Simulation summary

Task: estimate the r2SCAN result for an interstitial arsenic atom in β-silicon carbide (charge state +5).
Answer: shortest As–C interatomic distance 1.91 Å, radial force constant of the shortest As–C pair 11.7 eV/Å², arsenic–carbon separation for the 2nd through 4th closest neighboring carbon atoms 1.93 Å and radial force constant kr between As and each of the 2nd to 4th closest neighbouring C atoms 10.4 eV/Å²